First-principles data

## trigonal AgBe2AlO4 (P-3m1), neutral O vacancy (V_O), O-rich limit
HSE results
defect formation enthalpy ΔHf: 4.7 eV

## triclinic CaMgMo6S8 (P1), neutral S vacancy (V_S), S-rich limit
r²SCAN results
defect formation enthalpy ΔHf: 3.6 eV

## tetragonal ScTi2Ni4Pd5 (P4/mmm), neutral Ti vacancy (V_Ti), Ti-rich limit
r²SCAN results
defect formation enthalpy ΔHf: 4.0 eV

## LaPdPt2 (R-3m), neutral Pd vacancy, Pd-rich
GGA-PBEsol results
defect formation enthalpy ΔHf: 1.3 eV

## tetragonal Sr3Ge2O7 (I4/mmm), neutral O vacancy (V_O), O-rich limit
r²SCAN results
defect formation enthalpy ΔHf: 4.5 eV

## LiNbO2 (P-6m2), neutral Nb vacancy, Nb-rich
r²SCAN results
defect formation enthalpy ΔHf: 3.4 eV

## Na12Fe12Te7SeO48 (R-3), neutral O vacancy, O-rich
r2SCAN+rVV10 results
defect formation enthalpy ΔHf: 2.7 eV

## hexagonal Ra2ZrTaO6 (P63/mmc), neutral O vacancy (V_O), O-rich limit
r²SCAN results
defect formation enthalpy ΔHf: 6.3 eV

## Ir4Si5 (P21/m), neutral Ir vacancy, Ir-rich
r²SCAN results
defect formation enthalpy ΔHf: 2.4 eV

## orthorhombic Mg4TiN4 (Cmcm), neutral N vacancy (V_N), N-rich limit
r²SCAN results
defect formation enthalpy ΔHf: 4.1 eV

## HfNiPd (P4/nmm), neutral Ni vacancy, Ni-rich
r²SCAN results
defect formation enthalpy ΔHf: 1.1 eV

## BeAl2O4 (Pnma), neutral O vacancy, O-rich
r²SCAN results
defect formation enthalpy ΔHf: 7.5 eV